DFT results

HSE06 ΔSCF on r2SCAN+rVV10 geometries predicts that a C atom (bonded to 3 H and Si; one of 3 alike) of intact adsorbed SiMe3Cl on pristine InP(110) (surface coverage 0.68 nm⁻²) (remark: its lab check passed, but had no case like this) has a core-level C 1s binding energy (from the vacuum level of the adsorbate-free surface, calibrated to one measured line) of 289.89 eV.

r2SCAN ΔSCF on r2SCAN+rVV10 geometries predicts that a C atom (in C2H6In; bonded to 3 H and In; one of 2 alike) of the adsorbed product of the step S-H* + InMe3 → S-InMe2* + CH4 on zinc-blende ZnS(110) at one H2S per top Zn, of which 1/3 have split into SH and H (surface coverage 0.82 nm⁻²) (remark: its lab check passed, but had no case like this; the surface is metastable, as it has a lower form; the product may have lower forms) has a core-level C 1s binding energy (from the vacuum level of the adsorbate-free surface, calibrated to one measured line) of 288.51 eV.

PBEsol ΔSCF on r2SCAN+rVV10 geometries predicts that a C atom (bonded to 2 H and 2 C; C-C 1.52 Å) of intact adsorbed BuPO3H2 on amorphous SiO2 surface with F at an areal density of 4.1 atoms/nm² (surface coverage 0.69 nm⁻²) (remark: its lab check passed, but had no case like this; one small patch, and a learned potential made the glass; the surface is metastable, as it has a lower form) has a core-level C 1s binding energy (from the vacuum level of the adsorbate-free surface, calibrated to one measured line) of 291.02 eV.

r2SCAN ΔSCF on r2SCAN+rVV10 geometries predicts that a C atom (in C9H21O3Ti; bonded to 3 H and C; one of 6 alike) of reacted Ti(OiPr)4 (split into C9H21O3Ti (on O and Zr) and C3H7O (on Zr)) on bare monoclinic-phase ZrO2 (-111) substrate (surface coverage 0.56 nm⁻²) (remark: its lab check passed, but had no case like this; other products may be lower) has a core-level C 1s binding energy (from the vacuum level of the adsorbate-free surface, calibrated to one measured line) of 290.00 eV.

r2SCAN ΔSCF on r2SCAN+rVV10 geometries predicts that a C atom (bonded to H and 2 C, and to Cu of the surface) of intact adsorbed hexafluoroacetylacetone (enol) on pristine Cu2O(111) (surface coverage 0.81 nm⁻²) (remark: its lab check passed, but had no case like this; another termination may be more stable; the surface is metastable, as it has a lower form; includes a rearrangement of the slab; at best metastable, as a reacted form is lower) has a core-level C 1s binding energy (from the vacuum level of the adsorbate-free surface, calibrated to one measured line) of 289.61 eV.

RPBE ΔSCF on r2SCAN+rVV10 geometries predicts that a C atom (bonded to O and Co, and to 3 Ru of the surface) of intact adsorbed Co(CO)3(NO) on clean Ru(0001) (surface coverage 0.99 nm⁻²) (remark: its lab check passed, but had no case like this; partly dissociated, with a bond stretched by over 18%) has a core-level C 1s binding energy (from the Fermi level, calibrated to one measured line) of 285.43 eV.

HSE06 ΔSCF on r2SCAN+rVV10 geometries predicts that a C atom (in C2H5; bonded to 3 H and C) of reacted ZnEt2 (split into C2H5Zn (on N) and C2H5 (on Si)) on bare (10-10)-oriented β-Si3N4 surface (surface coverage 0.76 nm⁻²) (remark: its lab check passed, but had no case like this; other products may be lower) has a core-level C 1s binding energy (from the vacuum level of the adsorbate-free surface, calibrated to one measured line) of 290.45 eV.

PBEsol ΔSCF on r2SCAN+rVV10 geometries predicts that a C atom (in CH2; bonded to 2 H, and to 2 Si of the surface) of reacted CH2 (inserted into a surface Si-Si bond) on Si(100)-(2×1) with every dimer capped by one OH and one H, the OH groups aligned on one side of the row (surface coverage 0.85 nm⁻²) (remark: the surface is metastable, as it has a lower form; other products may be lower) has a core-level C 1s binding energy (from the vacuum level of the adsorbate-free surface, calibrated to one measured line) of 288.15 eV.

RPBE ΔSCF on r2SCAN+rVV10 geometries gives a C atom (bonded to 2 H and 2 C; C-C 1.52 Å) of intact adsorbed BuSH on clean W(110) (surface coverage 0.88 nm⁻²) (remark: its lab check passed, but had no case like this; at best metastable, as a reacted form is lower; the hole is probably overscreened in this small cell; a charge-transfer final state, so the main line may lie higher) a core-level C 1s binding energy (from the Fermi level, calibrated to one measured line) of 285.10 eV.

PBEsol ΔSCF on r2SCAN+rVV10 geometries predicts that a C atom (in C2H5Zn; bonded to 2 H, C and Zn) of the adsorbed product of the step O-H* + ZnEt2 → O-ZnEt* + C2H6 on rutile SnO2(110) hydroxylated to 4.7 terminal OH and 4.7 bridging OH per nm² (surface coverage 0.78 nm⁻²) (remark: its lab check passed, but had no case like this; the product may have lower forms) has a core-level C 1s binding energy (from the vacuum level of the adsorbate-free surface, calibrated to one measured line) of 288.94 eV.

HSE06 ΔSCF on r2SCAN+rVV10 geometries predicts that a C atom (bonded to 2 H, C and S) of intact adsorbed EtSH on amorphous Ta2O5 with 4.7 OH per nm² (coverage 0.79 per nm²) (remark: its lab check passed, but had no case like this; one small patch, and a learned potential made the glass; the surface is metastable, as it has a lower form) has a core-level C 1s binding energy (from the vacuum level of the adsorbate-free surface, calibrated to one measured line) of 290.53 eV.

r2SCAN ΔSCF on r2SCAN+rVV10 geometries gives a C atom (bonded to O, and to 3 Co of the surface) of intact adsorbed CO on clean Co(0001) (surface coverage 1.19 nm⁻²) a core-level C 1s binding energy (from the Fermi level, calibrated to one measured line) of 285.22 eV.

RPBE ΔSCF on r2SCAN+rVV10 geometries predicts that a C atom (bonded to 2 F, and to 2 Al of the surface) of intact adsorbed CF2 on clean Al(111) (surface coverage 0.91 nm⁻²) (remark: its lab check passed, but had no case like this; at best metastable, as a reacted form is lower) has a core-level C 1s binding energy (from the Fermi level, calibrated to one measured line) of 286.03 eV.

r2SCAN ΔSCF on r2SCAN+rVV10 geometries gives a C atom (bonded to 2 O, and to O of the surface) of intact adsorbed CO2 on ZnO(0001) (wurtzite, hydroxylated, 5.6 bridging OH/nm²) (surface coverage 0.92 nm⁻²) (remark: the slab has an unscreened polarization field; the slab's own field lowers the top's lines by roughly 0.2 eV against the substrate's; a bond of the surface opens; less sure, as electrons probably drifted into a level that the hole pulls down) a core-level C 1s binding energy (from the vacuum level of the adsorbate-free surface, calibrated to one measured line) of 292.10 eV.

RPBE ΔSCF on r2SCAN+rVV10 geometries predicts that a C atom (in C4F2; bonded to C, and to 4 Ta of the surface) of reacted hexafluorobutadiene (split into 4 × F (on Ta) and C4F2 (on Ta)) on clean Ta(110) (surface coverage 0.81 nm⁻²) (remark: its lab check passed, but had no case like this; other products may be lower) has a core-level C 1s binding energy (from the Fermi level, calibrated to one measured line) of 283.10 eV.

HSE06 ΔSCF on r2SCAN+rVV10 geometries predicts that a C atom (bonded to 3 H and C; one of 4 alike) of intact adsorbed SiH2(NEt2)2 on hydroxylated monoclinic HfO2(-111), with 2.3 terminal OH and 2.3 bridging OH per nm² (coverage 0.57 per nm²) (remark: its lab check passed, but had no case like this) has a core-level C 1s binding energy (from the vacuum level of the adsorbate-free surface, calibrated to one measured line) of 289.50 eV.